At the DFT (PBEsol) level, C on O's site next to a vacancy of O in alpha-Al2O3 in R-3c (in the lowest form on its migration path) (remark: a rival form or path lies close; not checked against measurements) shows a minimum principal component of the elastic dipole tensor for q = 0 (positive = expansive) of 2.0 eV, an intermediate eigenvalue of the elastic dipole tensor in charge state 0 (positive for lattice expansion) of 16.4 eV and a maximum eigenvalue of the elastic dipole tensor P<sub>ij</sub> for q = 0 (positive = expansive) of 17.0 eV.
According to RPA+rSE@PBEsol//r2SCAN+rVV10, ZnEt2 adsorbed on β-Si3N4(0001) with 6.0 NH2 and 6.0 NH per nm² (coverage 0.67 per nm², intact) (remark: not checked against measurements) has an E<sub>ads</sub> (negative for stable adsorption) of -0.71 eV.
At the DFT (r2SCAN) level, B1-phase AlN with Ca occupying 16.7% and V occupying 8.33% of cation sites (stress-free, one quasi-random Al36Ca8V4N48 cell) (remark: the same calculation in r2SCAN+rVV10 missed its lab check) shows a total energy relative to the wurtzite structure of 323.5 meV per formula unit.
According to hybrid DFT (HSE06), a Si dangling bond (backed by three Si, a centre of the Pb family) with added H near the interface of Si(001)/Si<sub>4</sub>O<sub>5</sub>N<sub>2</sub> interface (0.9 Å into the Si from interface 1) (remark: one site in one model) has a spin-only total magnetic moment of the supercell, charge state 0 of 0.00 μ_B.
At the hybrid DFT (HSE06) level, an interstitial O2 molecule in amorphous In-Zn oxide (In:Zn = 1:1) (at a site beside a void where it rests at charge -1 as a superoxide ion, with O bonded to Zn at 1.99 Å, Zn at 2.09 Å, and O bonded to Zn at 2.32 Å, In at 2.41 Å, Fermi level at the conduction band minimum, against O2 gas) (remark: a learned potential made the glass; not checked against measurements, and a related check on crystals missed; without dispersion; one site in one model; includes a lasting rearrangement of the glass) shows a formation energy in charge state -2 of 0.53 eV.
At the PBEsol on HSE06 geometries level, a missing hafnium atom (v<sub>Hf</sub>) in zircon-type HfSiO<sub>4</sub> (charge -3, spin 1/2, about Cs symmetry, nucleus: Hf with 8 O at 2.11 to 2.26 Å, 4.56 Å from the atom with the most spin) (remark: this charge is never the stable one; the isotropic part lacks core polarization) shows an isotropic component of the ¹⁷⁷Hf hyperfine tensor of -1.53 MHz and a dipolar ¹⁷⁷Hf hyperfine coupling constant T (A∥ = a<sub>iso</sub> + 2T) of -0.06 MHz.
At the RPBE-D3//r2SCAN+rVV10 level, H<sub>2</sub>O<sub>2</sub> on F-terminated monoclinic HfO<sub>2</sub>(-111), 18.3 F per nm² (coverage 0.76 per nm², intact) (remark: not checked against measurements; the surface is metastable, as it has a lower form; a bond of the surface opens) shows an E<sub>ads</sub> (negative for stable adsorption) of -0.59 eV.
At the DFT (r2SCAN) level, polar o-ZrO<sub>2</sub> with 6.25% of the cations replaced by Sr, placed by filling adjacent cation planes normal to its b axis in turn, and 3.12% of the O sites vacant for compensation (stress-free, Zr30Sr2O62 cell) (remark: not checked against measurements) shows a mean electronic dielectric constant of 4.89.
According to LAK, LiPd<sub>2</sub>Sn in Fm-3m (r2SCAN structure) (remark: the lattice has imaginary phonons at 295 K in one or more functionals) has a ρ₀ × λ, isotropic constant electron mean free path of 8.27 ×10⁻¹⁶ Ω m².
According to ωB97M-V//ωB97X-D3(BJ), the gas-phase dissociation CF3CHFCF3 → i-C3F7 + H (parent molecule: 1,1,1,2,3,3,3-heptafluoropropane) (remark: not checked against measurements) has a bond dissociation energy (BDE) at 0 K of 4.32 eV.
At the r2SCAN with half a core hole level, an O atom (neighbours Zn at 1.94 Å (which has 4 O), Zn at 1.94 Å (4 O), Zn at 2.00 Å (4 O), In at 2.25 Å (5 O)) in amorphous In-Ga-Zn oxide (In:Ga:Zn = 1:1:2) (defect-free, quenched sample 1, 1 eV broadening, energy scale calibrated to ZnO's measured peak) (remark: such values missed their lab check; a learned potential made the glass) shows an oxygen K-edge absorption peak energy (5th of 5 peaks) of 547.1 eV.
According to hybrid DFT (HSE06), a carbon divacancy (v<sub>C</sub>–v<sub>C</sub>) in 4H-SiC (4H polytype, charge -1, spin 1/2, on the quasi-cubic site of C and the quasi-cubic site of C, about C1 symmetry, nucleus: Si with 3 C at 1.88 to 1.89 Å, with the most spin) (remark: the isotropic part lacks core polarization) has a ²⁹Si a<sub>iso</sub> of -415 MHz and an A<sub>dip</sub>(²⁹Si) (A∥ = A<sub>iso</sub> + 2A_dip) of -45.8 MHz.
At the LAK on r2SCAN geometries level, an H atom (neighbours In at 1.91 Å (which has 5 O), In at 2.00 Å (4 O), In at 2.32 Å (4 O); nearest O at 2.38 and 2.46 Å) at an O vacancy holding two H (charge +2; as one H on metal and a hydroxyl; the missing O was bonded to 4 In; nearest metals In at 2.3 Å, In at 2.3 Å, In at 2.3 Å, In at 2.6 Å and Ga at 3.6 Å) in amorphous InGaZnO4 of low density (5.53 g/cm³) (remark: such values missed their lab check, which had only other elements; a learned potential made the glass) shows a nuclear quadrupole coupling constant C_Q of ²H of 0.031 MHz and an EFG asymmetry parameter η of 0.57.
According to DFT (r2SCAN), a Ga atom (bonded to 5 O; 3.69 Å from the defect) at an O vacancy holding one H (charge +1; as H on metal; the missing O was bonded to 1 In and 2 Ga; nearest metals Ga at 1.9 Å, Ga at 2.0 Å, In at 2.3 Å, In at 3.3 Å and Ga at 3.5 Å) in indium gallium oxide (amorphous, 1 In per 2 Ga) (remark: such values missed their lab check; a learned potential made the glass) has a ⁷¹Ga QCC (C_Q) of 21.1 MHz and an EFG asymmetry parameter η of 0.44.
According to HSE06 on r2SCAN geometries, an O atom (bonded to 4 In; 3.28 Å from the defect) at an O vacancy (charge 0; the missing O was bonded to 4 In; nearest metals In at 1.6 Å, In at 1.8 Å, In at 2.2 Å, In at 2.5 Å and In at 3.6 Å) in a-In<sub>2</sub>O<sub>3</sub> (remark: such values missed their lab check; a learned potential made the glass) has an electric quadrupole coupling constant C_Q of the O-17 nucleus of 3.61 MHz.
According to RPBE, an ordered alloy with Mg substituting for 1 of 8 Al atoms in AlN in P6<sub>3</sub>mc (wurtzite structure, neutral Al7MgN8 cell of symmetry P3m1, in shear on (10-10) along [-12-10], other stresses relaxed) has a Cauchy shear stress at 21% shear strain of 13.5 GPa and a Cauchy shear stress at 24.5% shear strain of 13.0 GPa.
According to r2SCAN with spin–orbit coupling + Boltzmann transport with a constant mean free path, Ta<sub>3</sub>Ni<sub>2</sub>Si in Fd-3m (r2SCAN structure) (remark: not checked against measurements) has an orbital magnetoresistance with the field perpendicular to the current (three-axis average, field × mean free path = 100 T nm) of 5.0 %, an orbital magnetoresistance with the field perpendicular to the current (three-axis average, field × mean free path = 1000 T nm) of 100 %, a longitudinal orbital MR ratio [ρ(B) − ρ(0)]/ρ(0) at Bℓ = 100 T nm, three-axis mean of 1.9 % and a longitudinal orbital MR ratio [ρ(B) − ρ(0)]/ρ(0) at Bℓ = 1000 T nm, three-axis mean of 24 %.
According to ωB97M-V/C-PCM//B3LYP-D4, aqueous-phase Si–N bond breaking by HF in silicon nitride modeled by the Si(NH<sub>2</sub>)<sub>2</sub>F-NHSiH<sub>3</sub> cluster (1 further explicit water, etchant at 1 mol/L, an alternative to the lowest path found, associative path) (remark: this method missed its lab check; ωB97M-V's Si-N barriers are far below those from measured etch rates) has an activation free energy at 25 °C (largest rise from the reactants or any earlier minimum) of 100.1 kJ mol⁻¹.
At the PBE0-D3(BJ)/SMD//B3LYP-D4 with no outer waters level, the aqueous conversion of [Bi(C6H4O2)(H2O)3]⁺ (roughly square pyramidal, singlet, ligand bound by 2 phenolic O) to [Bi(C6H4O2)(H2O)5]⁺ (pentagonal bipyramidal, singlet, ligand bound by 2 phenolic O) (balanced by liquid water; ligand, in any protonation state: catecholate) (remark: not checked against measurements) shows a ΔG⦵ at 25 °C of 8.3 kJ mol⁻¹.
At the HISS level, an interstitial N<sub>2</sub> molecule in 2:2:1 amorphous In-Ga-Zn oxide (ratio In:Ga:Zn) (at a site beside a void where it rests at charge 0 as an N2 molecule, with N bonded to In at 2.61 Å, and N bonded to no metal, Fermi level at the conduction band minimum, against N2 gas) (remark: a learned potential made the glass; not checked against measurements; without dispersion; one site in one model) shows a formation energy in charge state 0 of 1.70 eV.
At the ωB97X-D3(BJ) level, gaseous IrOCl2 (name: dichlorooxoiridium) shows a vibrational wavenumber in the harmonic approximation (mode 1 out of 6, lowest first) of 111 cm⁻¹, a vibrational wavenumber in the harmonic approximation (mode 2 out of 6, lowest first) of 139 cm⁻¹, a vibrational wavenumber in the harmonic approximation (mode 3 out of 6, lowest first) of 202 cm⁻¹, a vibrational wavenumber in the harmonic approximation (mode 4 out of 6, lowest first) of 421 cm⁻¹, a vibrational wavenumber in the harmonic approximation (mode 5 out of 6, lowest first) of 438 cm⁻¹ and a vibrational wavenumber in the harmonic approximation (mode 6 out of 6, lowest first) of 1083 cm⁻¹.
At the ωB97X-D3(BJ) level, gaseous Sn(OH)4⁻ (doublet, anion of: tetrahydroxotin) shows a ZPE correction of 1.422 eV.
At the CCSD(T)//PBE0-D3(BJ) level, the gas-phase reaction SiH3(CF3) → SiH2 + CHF3 (remark: the same calculation in ωB97M-V missed its lab check) shows an enthalpy of activation at 298 K (one step) of 302.5 kJ mol⁻¹.
According to ωB97M(2)//PBE0-D3(BJ), the gas-phase reaction Ir(hfac)(CO)2 → Ir(CF3)(CO)2 + CF3C(O)CHCO (hfac: hexafluoroacetylacetonate) (remark: not checked against measurements) has a 298 K enthalpy of reaction of 292.6 kJ mol⁻¹.